r²SCAN+rVV10 predicts that a surface F atom (bonded to 2 Hf; 0.2 Å below the adsorbate-free surface's top heavy atom) beside intact adsorbed ZrCp(NMe2)3 on fluorinated monoclinic HfO2(-111) surface (18.3 F/nm²) (coverage 0.76 per nm²) (remark: the surface is metastable, as it has a lower form; partly dissociated, with a bond stretched by over 18%; a bond of the surface opens) has a d_min(F–Hf) of 2.12 Å and a largest bonded F–Hf distance of 2.23 Å.